We ran HSE06 on Ta₂NiSe₄S₂ [No. 12] and found that its theoretical band-gap energy is 0.0 eV.
We ran r²SCAN on RbSr₂IO₆ [No. 148] and found that its theoretical band-gap energy is 3.4 eV.
When Rb5LiNiSi2O8 [C2/c] is calculated with HSE06, the theoretical band-gap energy is 4.5 eV.
When CsCuS [Cmcm] is calculated with HSE06, the theoretical band-gap energy is 2.6 eV.
When Co₂Ni [No. 62] is calculated with r²SCAN, the theoretical band-gap energy is 0.0 eV.
We ran HSE06 on SrEu₂Ti₂O₇ [No. 139] and found that its theoretical band-gap energy is 0.6 eV.
When Tl₂OsBr₂Cl₄ [No. 12] is calculated with HSE06, the theoretical band-gap energy is 1.4 eV.
When AgBS₄O₁₄ [No. 14] is calculated with HSE06, the theoretical band-gap energy is 5.9 eV.
When Mg2CoH5 (P4/nmm) is measured, the band gap is 2.0 eV (empty Mg p-states to valence band edge, X-ray absorption and emission). We ran HSE06 on Mg₂CoH₅ [No. 107] and found that its theoretical band-gap energy is 1.0 eV.
When Tl₃Sr₂UTe₆ [No. 12] is calculated with HSE06, the theoretical band-gap energy is 0.7 eV.
We ran HSE06 on Tl2(OH)Br [P21/m] and found that its theoretical band-gap energy is 2.4 eV.
When TlPaBr₆ [No. 12] is calculated with HSE06, the theoretical band-gap energy is 3.3 eV.